Computed values

At the BLYP level, neutral H in an interstitial position (H$_\text{i}$) in Pt$_3$NiAl$_4$ [R3, no. 146] (vs. pure elements, 32 atoms/cell) (remark: doubtful: it includes the strain energy of another functional's geometry) shows a ΔE$_f$ of 0.96 eV.
According to r2SCAN, a neutral C vacancy (4-fold site) in Al6C3N2 [R-3m] (33-atom cell, from the pure elements) (remark: doubtful: it includes the strain energy of another functional's geometry) has a ΔE$_f$ of 2.97 eV.
According to PET-MAD-S 1.6 (machine-learned potential), a neutral vacancy on the Ge sublattice (V$_\text{Ge}$) (site 2 of 5) in Ge$_5$Si$_3$ [Cm, no. 8] (in the silicon-rich limit, using a cell of 32 atoms) has a ΔE$_f$ of 3.00 eV.
According to MACE-MPA-0 (machine-learned potential), a neutral Y-on-Nb antisite (Y$_\text{Nb}$) (site 1 of 2) in LaYNb$_2$O$_8$ [C2, no. 5] (vs. pure elements, 24 atoms/cell) has a ΔE$_f$ of 2.53 eV.
At the PBEsol level, a neutral In vacancy (site 6 of 6) in In6AlP2As5 [P1] (28-atom cell, from the pure elements) shows a ΔE$_f$ of 3.30 eV.
At the PBEsol level, a neutral N vacancy in Y3AlN4 [P-43m] (32-atom cell, from the pure elements) shows a ΔE$_f$ of 2.97 eV.
At the PBE+D2 level, a neutral H interstitial in Si7C [P-43m] (32-atom cell, Si-rich) (remark: doubtful: it includes the strain energy of another functional's geometry) shows a ΔE$_f$ of 0.29 eV.
According to PBEsol, a neutral C vacancy in a sheet of GeC (32-atom cell, C-rich) (remark: doubtful) has a ΔE$_f$ of 1.42 eV.
According to PET-OMat-S (machine-learned potential), a neutral vacancy on the As sublattice (V$_\text{As}$) in In$_2$GaAs$_2$Sb [P$\bar{3}$m1, no. 164] (24-atom supercell, -0.8% in-plane biaxial strain, (0001)-oriented in the ordered crystal's frame, pure-element reservoirs) has a ΔE$_f$ of 0.06 eV.
According to SCAN, a neutral vacancy on the Rb sublattice (V$_\text{Rb}$) (4-fold site) in Rb$_4$STe [R$\bar{3}$m, no. 166] (vs. pure elements, 24 atoms/cell) (remark: doubtful: it includes the strain energy of another functional's geometry) has a ΔE$_f$ of 2.93 eV.
At the MACE-MPA-0 (machine-learned potential) level, a neutral vacancy on the In sublattice (V$_\text{In}$) in InAlN$_2$ [P3m1, no. 156] (vs. pure elements, 36 atoms/cell) shows a ΔE$_f$ of 4.92 eV.
According to MACE-MPA-0 (machine-learned potential), a neutral vacancy on the Hf sublattice (V$_\text{Hf}$) in a sheet of HfSTe (biaxial strain ε$_∥$ = +2%, cell size 36 atoms, pure-element references) has a ΔE$_f$ of 4.65 eV.
According to SevenNet-l3i5 (machine-learned potential), a neutral Ge-on-Si antisite (Ge$_\text{Si}$) (site 2 of 2) in Ge$_3$Si$_3$N$_8$ [C2, no. 5] (vs. pure elements, 28 atoms/cell) has a ΔE$_f$ of 2.26 eV.
At the AM05 level, neutral H in an interstitial position (H$_\text{i}$) in rhombohedral As (vs. pure elements, 32 atoms/cell) (remark: doubtful: it includes the strain energy of another functional's geometry) shows a ΔE$_f$ of 0.90 eV.
At the PBE level, neutral H in an interstitial position (H$_\text{i}$) in Mg$_4$SnSiO$_8$ [F$\bar{4}$3m, no. 216] (vs. pure elements, 28 atoms/cell) shows a ΔE$_f$ of 2.12 eV.
According to PET-OMAD-S (machine-learned potential), a neutral Cu-on-Al antisite in PtCuAl4 [I422] (24-atom cell, from the pure elements) has a ΔE$_f$ of 0.58 eV.
According to PBE+D3(BJ), a neutral vacancy on the S sublattice (v$_\text{S}$) (site 2 of 4) in WMo$_2$VS$_8$ [Imm2, no. 44] (vs. pure elements, 24 atoms/cell) has a ΔE$_f$ of 3.01 eV.
At the PBE level, a neutral Al-on-As antisite (Al$_\text{As}$) in Al$_2$AsP [P$\bar{4}$m2, no. 115] (vs. pure elements, 32 atoms/cell) shows a ΔE$_f$ of 3.78 eV.
According to PBE, a neutral vacancy on the Ge sublattice (V$_\text{Ge}$) (next to 1 Ge and 3 Si) in Ge$_2$Si$_5$ [C2/m, no. 12] (in the silicon-rich limit, using a cell of 42 atoms) has a ΔE$_f$ of 3.27 eV.
According to PBE+D3(BJ), a neutral Al-on-Ga antisite (Al$_\text{Ga}$) in GaAl$_2$N$_3$ [Cmc2$_1$, no. 36] (vs. pure elements, 24 atoms/cell) (remark: doubtful: it includes the strain energy of another functional's geometry) has a ΔE$_f$ of -1.89 eV.
According to PET-OMat-S (machine-learned potential), a neutral vacancy on the Co sublattice (V$_\text{Co}$) in half-Heusler TiCoSb [F$\bar{4}$3m, no. 216] (vs. pure elements, 24 atoms/cell) has a ΔE$_f$ of 2.02 eV.
At the PBEsol level, a neutral Ni vacancy in NiB [Cmcm] (24-atom cell, B-rich) shows a ΔE$_f$ of 1.30 eV.
At the SevenNet-0 (machine-learned potential) level, a neutral vacancy on the Zn sublattice (V$_\text{Zn}$) in defect chalcopyrite ZnAl$_2$Se$_4$ (vs. pure elements, 35 atoms/cell) shows a ΔE$_f$ of 2.51 eV.
At the PBE level, a neutral vacancy on the vanadium sublattice (v$_\text{V}$) in VTaC$_2$ [P4/mmm, no. 123] (vs. pure elements, 32 atoms/cell) shows a ΔE$_f$ of 3.91 eV.